- β-Ga₂O₃ (space group C2/m) doped with 3.2×10²¹ cm⁻³ Cl (5.56% substitution on the O sublattice), periodic array of neutral dopants, site beside 3 Ga (1 of them tetrahedral), at the undoped r2SCAN lattice: DFT-r2SCAN (remark: not checked against measurements) spin-orbit-induced change in the band-filling energy EF − Ec of the undoped host at equivalent rigid-band electron doping 0.000 eV
- β-Ga2O3 (C2/m) with I on 2.78% of the O sites (1.6×10²¹ cm⁻³), periodic array of neutral dopants, site beside 3 Ga (1 of them tetrahedral), at the undoped r2SCAN lattice: DFT-r2SCAN (remark: not checked against measurements; forms that distort the whole host were lower) spin-orbit-induced change in the band-filling energy EF − Ec of the undoped host at equivalent rigid-band electron doping 0.000 eV
- P-doped Ge (Fd-3m, 8.1×10²⁰ cm⁻³, 1.85 at.% substitutional P), periodic array of neutral dopants, at the undoped r2SCAN lattice, conduction band edge taken at L: DFT-r2SCAN (remark: not checked against measurements) spin-orbit-induced change in the band-filling energy EF − Ec of the undoped host at equivalent rigid-band electron doping 0.000 eV
- heavily gallium-doped silicon (Fd-3m, 3.12% of sites substituted, 1.5×10²¹ cm⁻³), neutral dopants arranged periodically, cell fixed to the undoped r2SCAN cell: DFT-r2SCAN (remark: not checked against measurements) Δ(EV − EF) due to SOC for the undoped host with rigid bands at the same hole concentration p 0.015 eV
- Ge-site-doped SiGe (F-43m) with 3.7×10²⁰ Tl atoms per cm³ (1.56% of that sublattice), ordered alloy host at its undoped r2SCAN lattice constants, with a periodic neutral impurity array: DFT-r2SCAN (remark: not checked against measurements) Δ(EV − EF) due to SOC for the undoped host with rigid bands at the same hole concentration p 0.053 eV
- Si-site-doped SiGe (F-43m) with 7.3×10²⁰ In atoms per cm³ (3.12% of that sublattice), ordered alloy host at its undoped r2SCAN lattice constants, with a periodic neutral impurity array: DFT-r2SCAN (remark: not checked against measurements) Δ(EV − EF) due to SOC for the undoped host with rigid bands at the same hole concentration p 0.055 eV
- P-site-doped InP (F-43m) with 7.3×10²⁰ Ge atoms per cm³ (3.7% of that sublattice), neutral dopant superlattice, r2SCAN+rVV10 cell parameters of the undoped host: DFT-r2SCAN (remark: not checked against measurements) Δ(EV − EF) due to SOC for the undoped host with rigid bands at the same hole concentration p 0.027 eV
- β-Ga₂O₃ (space group C2/m) doped with 3.2×10²¹ cm⁻³ Br (5.56% substitution on the O sublattice), periodic array of neutral dopants, site beside 3 Ga (1 of them tetrahedral), at the undoped r2SCAN lattice: DFT-r2SCAN (remark: not checked against measurements; forms that distort the whole host were lower) spin-orbit-induced change in the band-filling energy EF − Ec of the undoped host at equivalent rigid-band electron doping 0.000 eV
- SnO₂ (P42/mnm) with a substitutional phosphorus concentration of 1.7×10²¹ cm⁻³ (6.25% of the tin positions), neutral dopants arranged periodically, cell fixed to the undoped r2SCAN cell: DFT-r2SCAN (remark: not checked against measurements) spin-orbit-induced change in the band-filling energy EF − Ec of the undoped host at equivalent rigid-band electron doping -0.001 eV
- Sb-doped Ge (Fd-3m, 2.0×10²⁰ cm⁻³, 0.463 at.% substitutional Sb), periodic array of neutral dopants, at the undoped r2SCAN lattice, conduction band edge taken at L: DFT-r2SCAN (remark: not checked against measurements) spin-orbit-induced change in the band-filling energy EF − Ec of the undoped host at equivalent rigid-band electron doping 0.000 eV
- β-phase Ga₂O₃ (C2/m) doped on Ga sites to Ge/(Ge + Ga) = 2.5 at.% (9.5×10²⁰ Ge atoms/cm³), periodic array of neutral dopants, site beside 4 O, at the undoped r2SCAN lattice, site symmetry m: DFT-r2SCAN (remark: not checked against measurements; another form is close in energy, and other methods may prefer it) spin-orbit-induced change in the band-filling energy EF − Ec of the undoped host at equivalent rigid-band electron doping 0.000 eV
- 3.0×10²¹ cm⁻³ As-doped SiC (polytype 4H, P63mc, Si-site dopant fraction 6.25%), periodic array of neutral dopants, site beside 4 C (quasi-cubic), at the undoped r2SCAN lattice, site symmetry 3m: DFT-r2SCAN (remark: not checked against measurements; another form is close in energy, and other methods may prefer it) spin-orbit-induced change in the band-filling energy EF − Ec of the undoped host at equivalent rigid-band electron doping 0.000 eV